We ran r2SCAN meta-GGA on Sc5Hf2Ta3Os10 (010) (space group Immm, No. 71) and found that its surface energy is 2.81 J/m2.
We ran r2SCAN meta-GGA on CaPt3Al2 (space group P6/mmm, No. 191) and found that its shear modulus G is 81 GPa and its Young's modulus (Y) is 206 GPa.
When La4O (space group P3m1, No. 156) is calculated with r2SCAN meta-GGA, the magnetic moment per atom is 0.02 μB/atom.
We ran r2SCAN meta-GGA on MnFe3GeAs3 (space group Pm, No. 6) and found that its magnetic moment per atom is 0.00 μB/atom.
When CsPb26Se26F (space group Fm-3m, No. 225) is calculated with r2SCAN meta-GGA, the calculated electronic band gap is 0.92 eV.
We ran r²SCAN+U+rVV10 on MnV2F12 (space group R-3) and found that its volume is 12.3 Å³/atom.
When the (0001) surface of Pd2V5Mo2N6 (space group P3m1) is calculated with the study of adsorption in HSE06+D4 (starting from r²SCAN+rVV10's structures), the adsorption energy ΔE_H calculated with HSE06+D4 is -0.64 eV.
When CsAlW2O8 (space group Cmcm) is calculated with DD-r²SCANH with spin-orbit coupling, the calculated electronic band gap is 5.24 eV.